Within r2SCAN+rVV10, a surface W atom (bonded to O and 10 W, and to Cl and Mo of the adsorbate; 1.0 Å below the adsorbate-free surface's top heavy atom) beside reacted MoO2Cl2 (split into ClMoO2 (on W) and Cl (on W)) on W(110) slab with a p(2×1) array of O adatoms in threefold-coordinated hollows (½ monolayer) (surface concentration Γ = 0.88 nm⁻²) (remark: other products may be lower) is found to have a r(W-O) of 2.08 angstrom, a smallest bonded W–W distance of 2.63 angstrom, a max. W-W bond distance of 3.31 angstrom, a W–Cl bond length to the adsorbate of 2.73 angstrom and a W–Mo bond length to the adsorbate of 2.86 angstrom.